At the DFT (r2SCAN) level, orthorhombic ZrPdCu₂ [#63] shows a R(450 nm) of 53 %, a R(550 nm) of 56 %, a R(633 nm) of 54 % and a R(650 nm) of 53 %.
At the DFT (r2SCAN) level, CaSc2Mg [P4mm] shows a R(450 nm) of 54 %, a R(550 nm) of 59 %, a R(633 nm) of 60 % and a R(650 nm) of 60 %.
At the DFT (r2SCAN) level, orthorhombic Ni₆Zn₅In [#71] shows a R(450 nm) of 39 %, a R(550 nm) of 54 %, a R(633 nm) of 63 % and a R(650 nm) of 64 %.
According to DFT (r2SCAN), tetragonal MgGa₂Al [#123] has a R(450 nm) of 87 %, a R(550 nm) of 85 %, a R(633 nm) of 85 % and a R(650 nm) of 86 %.